DFT results

1. terbium rhodium silicide (Tb3Rh7Si4) in C2/m, (111) surface: r2SCAN surface energy per unit area 1.77 J/m2
2. HgAs2O6 in P-31m, (11-20) surface: r2SCAN surface energy per unit area 0.67 J/m2
3. sodium holmium chloride (NaHoCl4) in P-1, (010) surface: r²SCAN+rVV10 surface energy per unit area 0.32 J/m2
4. mercury beryllium selenide (Hg3BeSe4) in I-42m, (102) surface: r²SCAN+rVV10 surface energy per unit area 0.37 J/m2
5. intermetallic Co2GaAl(110) surface in Fm-3m: r2SCAN surface energy per unit area 2.00 J/m2
6. alpha-K2AgF4(131) surface: r2SCAN surface energy per unit area 0.29 J/m2
7. Ti3ZnN in Pm-3m, (310) surface: r2SCAN surface energy per unit area 2.42 J/m2
8. orthorhombic GdTiO3(100) surface: r2SCAN surface energy per unit area 1.33 J/m2
9. SrTeO4(101) surface in I4_1/a: r2SCAN surface energy per unit area 0.70 J/m2
10. bismuth magnesium oxide (BiMgO3) in R3, (01-12) surface: r2SCAN (remark: may be polar) surface energy per unit area 0.65 J/m2
11. KCl5 in P-1, (011) surface: r²SCAN+rVV10 surface energy per unit area 0.19 J/m2
12. Dy4NiZn in F-43m, (211) surface, no spin: r2SCAN surface energy per unit area 1.21 J/m2
13. In2GeSe(112) surface in P-4m2: r2SCAN surface energy per unit area 0.47 J/m2
14. 6H-A phase of Ba3NiSb2O9(0001) surface: r2SCAN surface energy per unit area 0.96 J/m2
15. scandium iodide (ScI3) in R-3, (01-15) surface: r²SCAN+rVV10 surface energy per unit area 0.23 J/m2
16. HgAl2Sb2O7(10-11) surface in R32: r2SCAN (remark: may be polar) surface energy per unit area 1.13 J/m2
17. Rb3AsS4(100) surface in I-43m: r2SCAN surface energy per unit area 0.26 J/m2
18. wurtzite-derived orthorhombic ZnSnN2(110) surface in Pna2_1: r²SCAN+rVV10 (remark: may be polar) surface energy per unit area 1.82 J/m2
19. cubic K2SiH6(111) surface: r2SCAN surface energy per unit area 0.17 J/m2
20. magnesium iron chromium oxide (MgFeCrO4) in Imma, (110) surface: r²SCAN+U surface energy per unit area 1.48 J/m2
21. niobium phosphide (Nb3P) in I-4, (100) surface: r2SCAN surface energy per unit area 2.40 J/m2
22. barium calcium tungsten oxide (Ba2CaWO6) in I4/m, (110) surface: r2SCAN surface energy per unit area 1.05 J/m2
23. SrCu3Sn4O12 in Im-3, (100) surface: r2SCAN surface energy per unit area 2.50 J/m2
24. sodium bismuth titanium oxide (NaBiTi2O6) in R3, (02-21) surface: r2SCAN surface energy per unit area 0.89 J/m2
25. sodium mercury antimonide (NaHgSb) in P6_3mc, (10-11) surface: r2SCAN surface energy per unit area 0.44 J/m2
26. Cs2TlAgF6 in Fm-3m, (210) surface: r²SCAN+rVV10 surface energy per unit area 0.50 J/m2
27. intermetallic IrAg8(100) surface in I4/mmm: r2SCAN surface energy per unit area 1.13 J/m2
28. Mg5Te4Se(11-20) surface in P3m1: r²SCAN+rVV10 surface energy per unit area 0.44 J/m2
29. niobium telluride (NbTe4) in P4/mcc, (100) surface: r²SCAN+rVV10 surface energy per unit area 0.27 J/m2
30. ZnSiSb2 in I-42d, (101) surface: r²SCAN+rVV10 (remark: may be polar) surface energy per unit area 0.85 J/m2
31. intermetallic V2Ru3In(0001) surface in P-3m1: r2SCAN surface energy per unit area 1.75 J/m2
32. Li2MgGeTe4 in I-4, (103) surface: r2SCAN surface energy per unit area 0.39 J/m2